DFT results

We ran HSE06 (relaxed in HSE06) + transition-state theory with r²SCAN prefactors on H interstitial in an amorphous Ga-Zn mixed oxide (Ga:Zn = 1:1 by moles of metal) (162-atom sample no. 1) (remark: a learned potential made the glass; the activation energy is too high, to judge by measurements) and found that its log10 of the diffusivity's Arrhenius prefactor in cm²/s (charge +1, 100 to 400 °C) is -0.8. When V_O in a-In-Ga-O (In:Ga = 1:2) (180-atom sample no. 3) is calculated with r²SCAN + transition-state theory (remark: a learned potential made the glass; not checked against measurements), the log10 of the diffusivity's Arrhenius prefactor in cm²/s (charge +2, 100 to 400 °C) is -0.7.